When the net deposition reaction of TiSi2(s) from Ti(N(CH3)2)4(g) and 2 SiH2Cl2(g), releasing 2 HN(CH3)2(g), 2 CH3NCH2(g) and 4 HCl(g) is calculated with r2SCAN+rVV10//rev-vdW-DF2 (remark: this method missed its lab check, putting depositions too far uphill), the ΔE_elec of reaction is 5.82 eV, the reaction Gibbs energy at 200 °C with all gaseous species at partial pressures of 1 bar is 2.39 eV, the reaction Gibbs energy at 300 °C with all gaseous species at partial pressures of 1 bar is 1.72 eV and the reaction Gibbs energy at 400 °C with all gaseous species at partial pressures of 1 bar is 1.06 eV.
We ran optB88-vdW//rev-vdW-DF2 on the reaction Rh(CH2CHCH2)(CO)2(g) + 21/4 O2(g) → Rh(s) + 5 CO2(g) + 5/2 H2O(g) (remark: this method missed its lab check, putting depositions too far uphill) and found that its ΔE_elec of reaction is -23.12 eV, its reaction Gibbs energy at 200 °C with all gaseous species at partial pressures of 1 bar is -23.35 eV, its reaction Gibbs energy at 300 °C with all gaseous species at partial pressures of 1 bar is -23.44 eV and its reaction Gibbs energy at 400 °C with all gaseous species at partial pressures of 1 bar is -23.52 eV.
When the reaction Cu(P(CH3)3)(acac)(g) + Al(CH3)3(g) → Cu(s) + Al(acac)(CH3)2(g) + P(CH3)3(g) + CH3(g) (acac: acetylacetonate) is calculated with r2SCAN+rVV10//rev-vdW-DF2 (remark: this method missed its lab check, putting depositions too far uphill), the ΔE_elec of reaction is -0.86 eV, the reaction Gibbs energy at 200 °C with all gaseous species at partial pressures of 1 bar is -1.46 eV, the reaction Gibbs energy at 300 °C with all gaseous species at partial pressures of 1 bar is -1.56 eV and the reaction Gibbs energy at 400 °C with all gaseous species at partial pressures of 1 bar is -1.66 eV.
When the reaction 9 Cu(acac)2(g) + 18 [Al(CH3)2Cl]2(g) → Cu9Al4(s) + 18 Al(acac)Cl2(g) + 14 Al(CH3)3(g) + 30 CH3(g) (acac: acetylacetonate) is calculated with rev-vdW-DF2 (remark: this method missed its lab check, putting depositions too far uphill), the ΔE_elec of reaction is 30.07 eV, the reaction Gibbs energy at 200 °C with all gaseous species at partial pressures of 1 bar is 1.96 eV, the reaction Gibbs energy at 300 °C with all gaseous species at partial pressures of 1 bar is -3.14 eV and the reaction Gibbs energy at 400 °C with all gaseous species at partial pressures of 1 bar is -8.15 eV.